According to r2SCAN, Be substituting for Si at the Si core of a 90° Shockley partial in SiC (silicon carbide) (space group F-43m, no. 216) (Burgers vector 1/6⟨112⟩, line along ⟨110⟩, glide plane (111), core structure: glide set, with the double-period reconstruction, one defect per 12.3 Å of line) (remark: not checked against measurements) has a core-site defect level (+1/0) above bulk Ev of 0.62 eV, an ε(0/-1) − E_VBM in the bulk of 0.18 eV and an ε(-1/-2) − E_VBM in the bulk of 0.92 eV.